First-principles data

amorphous In-Ga-Zn oxide (In:Ga:Zn = 1:1:2), Zn atom (bonded to 4 O at 1.96 to 2.00 Å), defect-free, quenched sample 3 by HSE06 on r2SCAN geometries (remark: such values missed their lab check; a learned potential made the glass) -> electric quadrupole interaction constant C_Q(⁶⁷Zn) -16.5 MHz
amorphous indium-zinc oxide (1:3 In:Zn), Zn atom (bonded to 3 O; to 4 O without the defect; 2.98 Å from the defect) at interstitial H (charge -1; as a hydroxyl; nearest metals In at 2.3 Å, Zn at 2.4 Å, Zn at 2.6 Å, In at 2.7 Å and Zn at 2.7 Å) by LAK on r2SCAN geometries (remark: such values missed their lab check; a learned potential made the glass; it may ionize in a larger cell; metals trap two of the electrons, and in HSE06 such forms are almost never as stable as charge +1) -> electric quadrupole interaction constant C_Q(⁶⁷Zn) 21.4 MHz